Simulation summary

r2SCAN run on In3O2F5 (Pnma) finished: ΔHf = -2.50 eV per atom
r2SCAN run on Nb4AuC2 (Cmcm) finished: ΔHf = -0.49 eV per atom